At the DFT-r2SCAN level, LiLa2SbO6 in C2/m (remark: without LO-TO splitting) shows a highest optical phonon frequency at Γ of 682 cm-1. According to DFT-r2SCAN, BaAlSiH in P3m1 has an atomic volume of 21 Å³ per atom. At the DFT-PBEsol level, Ni3Pd3Si2P in P-62m shows a ρ(300 K) for 8 nm × 8 nm wire of 31.7 micro-ohm cm. According to r2SCAN+rVV10, AgHgSI in Pna21 has a formation energy of -0.3 eV/atom. At the r2SCAN with spin-orbit coupling level, BiPt2Te3 in P3m1 shows an average spin splitting at the Fermi level (r2SCAN) of 150 meV. At the DFT-HSE06 level, CsSbO3 in R-3 shows a computed direct band gap of 4.57 eV. According to r2SCAN with spin-orbit coupling, Sr2CaMgSn2 in P-4m2 (temperature: 300, doping: 20) has an electron conductivity effective mass m*c (n = 10²⁰ cm⁻³, T = 300 K) of 0.68 m_0, a maximum n-type power factor at 300 K (τ = 10 fs) of 7.9 μW/(cm K²), a maximum n-type power factor along the best axis at 300 K (τ = 10 fs) of 11.1 μW/(cm K²), a conductivity effective mass at a hole concentration of 10²⁰ cm⁻³ and 300 K of 0.57 m_0, a peak thermoelectric power factor (PF) for holes at 300 K with a constant relaxation time of 10 fs of 4.9 μW/(cm K²) and a peak thermoelectric power factor (PF) for holes along the most favourable axis at 300 K with a constant relaxation time of 10 fs of 7.3 μW/(cm K²). According to r2SCAN+rVV10, CaBeI4 in Pmn21 has a net magnetization of 0.0 μB/atom. At the DFT-r2SCAN level, CoP2 in Pnnm shows an atomic volume of 13 Å³ per atom. According to r2SCAN+D4, AgOCN in P21/m has a volumetric mass density of 4.37 g/cm3 and an E_compound − E_competing phases of 231 meV atom⁻¹. In experiments on it, the density is 4 g/cm³ (293 K). According to DFT-r2SCAN, LuRhCd4 in F-43m has an atomic volume of 20 Å³ per atom. According to DFT-PBEsol, ThAl3 in P63/mmc has an electrical resistivity anisotropy ratio (max/min) of 1.41, an intrinsic (phonon-limited) resistivity along the easy transport direction at 300 K of 13.46 micro-ohm cm, a ρ(300 K) for 8 nm × 8 nm wire of 25.5 micro-ohm cm, a τ_Drude(300 K) of 14.6 fs, a plasma frequency (PBEsol) of 4.48 eV and a phonon contribution to the electrical resistivity at 77 K (Ziman formula) of 2.31 micro-ohm cm. According to DFT-r2SCAN, Sr2CuAsF2 in P63/mmc has a formation energy of -2.5 eV/atom. According to the Bethe-Salpeter equation (on r2SCAN's bands), VSbO4 in Pnna (gap: G0W0) has a S1 exciton binding energy (BSE) of 0.338 eV, an energy of the first bright exciton relative to the lowest singlet of 147 meV, an energy spacing from the lowest singlet exciton (S1) to the first nondark one of 78 meV, a total oscillator strength of the lowest bright exciton of 0.16 per nm³, a f_osc (first bright exciton, optimal polarization) of 0.5 per nm³ and an E(S1) − E(T1) of 54.8 meV. According to DFT-PBEsol, BaOs2B2 in I4/mmm has an atomic volume of 18 Å³ per atom. According to DFT-r2SCAN, CuGa in P213 has a solar absorptance αs (flat surface) of 23 %, a negative of the ratio of the real to the imaginary part of the permittivity at 633 nm of 0.73, a reflectivity at 633 nm of 76 %, a T_vis (daylight, 10 nm thick film) of 10 %, a reflectance difference between polarizations at 633 nm of 0 points and a principal plasma energy ratio ħω_p,mid/ħω_p,max of 1.